First-principles data

Crystal; Space group; System; Theory; Remark; Result
Zr2IrRu3 intermetallic; R-3m; (0001) plane strained biaxially by -0.75%; r2SCAN meta-GGA; -; "unit-cell edge length a 5.102 Å; lattice parameter c 13.08 Å; mass per unit volume 11.46 g/cm3; nearest-neighbor distance averaged over all atoms 2.714 Å; shortest Ru–neighbor distance in the first coordination shell 2.551 Å; maximum first-shell Ru–neighbour separation r_max 2.630 Å"
C17H22B10; P-1; at 1 GPa; r2SCAN+D3(BJ)-ATM; doubtful: the cell isn't fully relaxed; conduction-band effective mass 4.13 m_0